DFT results

DFT-PBEsol predicts that Hf2CuGe (space group P4/mmm, #123) has an elastic constant C13 of 122.0 GPa, an elastic constant C33 of 183.9 GPa, an elastic constant C44 of 79.76 GPa, a Poisson's ratio (Hill average) of 0.363, a longitudinal speed of sound in a polycrystal of 3.991 km/s and a transverse speed of sound in a polycrystal of 1.849 km/s.
DFT-PBEsol gives Fr2NaBiH2F4 (space group I4/mmm, #139) an elastic constant C13 of 17.26 GPa, an elastic constant C33 of 39.89 GPa, an elastic constant C44 of 15.30 GPa, a Poisson's ratio (Hill average) of 0.263, a longitudinal speed of sound in a polycrystal of 2.781 km/s and a transverse speed of sound in a polycrystal of 1.576 km/s.
DFT-PBEsol predicts that ordered Mg0.5Zn0.25Cd0.25Te (space group I-4, #82) has an elastic constant C13 of 34.55 GPa, an elastic constant C33 of 52.16 GPa, an elastic constant C44 of 19.92 GPa, a Poisson's ratio (Hill average) of 0.341, a longitudinal speed of sound in a polycrystal of 3.538 km/s and a transverse speed of sound in a polycrystal of 1.737 km/s.
DFT-PBEsol predicts that ordered Mg0.8Zn0.2O (space group R-3m, #166) has an elastic constant C13 of 76.68 GPa, an elastic constant C33 of 336.7 GPa, an elastic constant C44 of 91.55 GPa, a Poisson's ratio (Hill average) of 0.232, a longitudinal speed of sound in a polycrystal of 8.444 km/s and a transverse speed of sound in a polycrystal of 4.988 km/s.